First-principles data

crystal & symmetry & theory & enthalpy of formation [eV atom⁻¹] \\
\hline
Au4Cu2Pd3Sb3 & P3m1 & PBE & 0.08 \\
trigonal In$_3$AlGa$_2$N$_6$ & P31m, No. 157 & PET-OMAD-S (machine-learned potential) & -0.38 \\